{"compound": "monocation [Au(C3H4N2)(H2O)]⁺ in water solution", "system": "linear, singlet, ligand bound by 1 ring N, protonated at ring N; ligand, in any protonation state: imidazole", "method": "B3LYP-D4/C-PCM with 12 explicit outer waters", "mean bond length from Au to the ligand's ring N [Å]": 2.010, "mean bond length from Au to water [Å]": 2.064, "number of hydrogen bonds donated to the outer waters": 3, "number of hydrogen bonds accepted from the outer waters": 1}